According to PBEsol, CoCu in P-6m2, hexagonal has a density of states within about 0.2 eV of the Fermi level of 1.032 states/eV per atom, a mean Fermi velocity of 3.169 10⁵ m/s, a spin polarisation near the Fermi level of -66.67 % and a largest spin moment on one atom of 1.655 μB.
According to r2SCAN, NaLaTi2S6 in P4/mmm has a density of states within about 0.2 eV of the Fermi level of 0.116 states/eV per atom.
At the LDA level, Tl2OsBr6 in Fm-3m, cubic shows a density of states within about 0.2 eV of the Fermi level of 0.649 states/eV per atom, a spin polarisation near the Fermi level of -36.47 % and a largest spin moment on one atom of 1.163 μB.
According to WC, NbW2C2N in P3m1, trigonal ((0001) in-plane biaxial strain of +2%) has a density of states within about 0.2 eV of the Fermi level of 0.237 states/eV per atom.
According to PBEsol, MoSiC2 in P6_3mc, hexagonal ((0001) in-plane biaxial strain of +2%, no out-of-plane cell relaxation) (remark: doubtful) has a density of states within about 0.2 eV of the Fermi level of 0.346 states/eV per atom.
At the RPBE level, LuNi5 in P6/mmm, hexagonal shows a density of states within about 0.2 eV of the Fermi level of 0.995 states/eV per atom, a spin polarisation near the Fermi level of -40.10 % and a largest spin moment on one atom of 0.390 μB.
According to optB88-vdW, Co2GaAl in P4/mmm (+1.6% biaxial strain in the (100) plane, other dimensions held) has a density of states within about 0.2 eV of the Fermi level of 0.577 states/eV per atom, a mean Fermi velocity of 2.428 10⁵ m/s, an energy relative to the unstrained cell of 6.951 meV/atom and a mean in-plane stress, positive in tension of 5.696 GPa.
According to PBEsol+D3(BJ), CsNSe in Amm2, orthorhombic has a density of states within about 0.2 eV of the Fermi level of 0.734 states/eV per atom and a mean Fermi velocity of 3.676 10⁵ m/s.
At the PBEsol level, La2AuZn in P4/mmm, tetragonal shows a density of states within about 0.2 eV of the Fermi level of 0.940 states/eV per atom and a mean Fermi velocity of 3.363 10⁵ m/s.
According to PBE, HfMoN2 in P-6m2, hexagonal ((11-20) in-plane biaxial strain of +1.2%) has a density of states within about 0.2 eV of the Fermi level of 0.382 states/eV per atom, an energy relative to the unstrained cell of 6.101 meV/atom and a mean in-plane stress, positive in tension of 7.427 GPa.
At the PBEsol level, Ni3Cu3Sn2 in Pm (+3% shear strain between [010] and [001]) shows a density of states within about 0.2 eV of the Fermi level of 0.484 states/eV per atom, an energy relative to the unstrained cell of 2.117 meV/atom and a shear stress of 1.763 GPa.
At the PBE level, PtPdGeSi in Pmn2_1, orthorhombic (-1% uniaxial deformation along [001]) shows a density of states within about 0.2 eV of the Fermi level of 0.242 states/eV per atom, an energy relative to the unstrained cell of 0.685 meV/atom and a uniaxial stress, positive in tension of -1.369 GPa.
According to LDA, MgAl in R-3m, rhombohedral has a density of states within about 0.2 eV of the Fermi level of 0.366 states/eV per atom and a mean Fermi velocity of 12.92 10⁵ m/s.
At the revPBE level, epsilon-TiH2 in I4/mmm (+0.5% biaxial strain in the (110) plane) shows a density of states within about 0.2 eV of the Fermi level of 0.536 states/eV per atom, a mean Fermi velocity of 1.943 10⁵ m/s, an energy relative to the unstrained cell of 0.155 meV/atom and a mean in-plane stress, positive in tension of 0.077 GPa.
According to WC, fcc calcium has a density of states within about 0.2 eV of the Fermi level of 1.249 states/eV per atom and a mean Fermi velocity of 3.510 10⁵ m/s.
At the r2SCAN level, WMo in Cmmm shows a density of states within about 0.2 eV of the Fermi level of 0.485 states/eV per atom and a mean Fermi velocity of 8.143 10⁵ m/s.